First-principles data

cubic rubidium hexafluorogermanate (space group Fm-3m)
functional: r2SCAN
vibrational free energy at 50 K: 47 meV atom⁻¹
vibrational free energy at 100 K: 43 meV atom⁻¹
vibrational free energy at 200 K: 24 meV atom⁻¹
vibrational free energy at 298 K: -3 meV atom⁻¹
vibrational free energy at 600 K: -125 meV atom⁻¹
vibrational free energy at 1000 K: -344 meV atom⁻¹

Ba3NbO6 (space group P1)
functional: r2SCAN and HSE06
maximum thickness-shear-mode (TSM) coupling coefficient k²: 5.2 %
maximum clamped-film piezoelectric constant e31,f: 0.85 C/m²
highest piezoelectric harvester figure of merit: 3.6 GPa

rhombohedral iridium trifluoride (space group R-3c)
functional: r2SCAN + SOC
remark: The undoped crystal's own electrons and holes change the coefficient by 10 μV/K or more up to 10¹⁸ per cm³ at 900 K, and the second set's often at heavier doping and lower temperature too. Those values hang on the gap, and on giving electrons and holes the same relaxation time. r2SCAN usually makes a gap too narrow. HSE06 gives these bands a gap of 3.11 eV
intrinsic carrier concentration ni at T = 900 K: 1.2e+17 cm^-3

hexagonal Ti3Mg2O8 (space group P63mc)
functional: r2SCAN
highest frozen-ion linear electro-optic coefficient: 0.51 pm/V